Simulation summary

La₃GeN (Pm3̄m) / r2SCAN+rVV10 / formation energy -1.07 eV per atom
SrMgPdGe₂ (I4̄m2) / r2SCAN meta-GGA / formation energy -0.64 eV per atom
Gd₂InGe₂ (P4/mbm) / r2SCAN meta-GGA / formation energy -0.78 eV per atom
Ag2Bi (Fd-3m) / r2SCAN meta-GGA / formation energy 0.10 eV per atom
C₁₀H₈Cl₂O₄ (P1̄) / r2SCAN+rVV10 / formation energy -0.36 eV per atom
CrMnNi4Sn2 (R-3m) / r2SCAN meta-GGA / formation energy -0.16 eV per atom
TlTiHF₆ (P1) / r2SCAN meta-GGA / formation energy -2.88 eV per atom
LiGdPt₄ (F4̄3m) / r2SCAN meta-GGA / formation energy -0.93 eV per atom
PdPt₄Cu (P4/mmm) / r2SCAN meta-GGA / formation energy -0.06 eV per atom
Mg₅Zn₆ (Cmmm) / r2SCAN meta-GGA / formation energy -0.10 eV per atom
FeRu₄Ga₃ (I4/mmm) / r2SCAN meta-GGA / formation energy -0.28 eV per atom
NdHoGeCl2 (P3m1) / r2SCAN+rVV10 / formation energy -1.94 eV per atom
Mn₅Pd₆In (P2/m) / r2SCAN meta-GGA / formation energy -0.52 eV per atom
ScGaAl₆ (Cmmm) / r2SCAN meta-GGA / formation energy -0.13 eV per atom
CaRh₂Ga₂ (I4/mmm) / r2SCAN meta-GGA / formation energy -0.78 eV per atom
Y₂Pt₈B (Amm2) / r2SCAN meta-GGA / formation energy -0.86 eV per atom
Sc₅Te₈ (C2/m) / r2SCAN+rVV10 / formation energy -1.36 eV per atom
Sr₃Pd₃Au (C2/m) / r2SCAN meta-GGA / formation energy -0.63 eV per atom
Mg₂Rh₃Sn₂ (R3m) / r2SCAN meta-GGA / formation energy -0.60 eV per atom
LuPd₅P (P4/mmm) / r2SCAN meta-GGA / formation energy -0.82 eV per atom
CaLaRh2Al4 (Amm2) / r2SCAN meta-GGA / formation energy -0.79 eV per atom
Rb₇CuAu₄O₂ (Immm) / r2SCAN meta-GGA / formation energy -0.67 eV per atom
Ra₃Y₂Cu₂PtO₁₀ (C2/m) / r2SCAN+U / formation energy -2.42 eV per atom
MnCoGe (P4/nmm) / r2SCAN meta-GGA / formation energy -0.20 eV per atom
LiHgSeI (Pmma) / r2SCAN+rVV10 / formation energy -0.79 eV per atom
Ag₂(HF)₂(HF₂)F₂ (C2/c) / r2SCAN meta-GGA / formation energy -1.45 eV per atom
Bi₂SbTe₃ (P3̄m1) / r2SCAN+rVV10 / formation energy -0.17 eV per atom
TaNb2W (F-43m) / r2SCAN meta-GGA / formation energy -0.03 eV per atom
Rb3Ce2NdSe6 (C2/m) / r2SCAN+rVV10 / formation energy -2.02 eV per atom
Pd₅Pt₄Ag (P4/mmm) / r2SCAN meta-GGA / formation energy -0.03 eV per atom
Mn7Al12 (P-1) / r2SCAN meta-GGA / formation energy -0.22 eV per atom
La₂Pd₉Sn₄ (P3̄m1) / r2SCAN meta-GGA / formation energy -0.65 eV per atom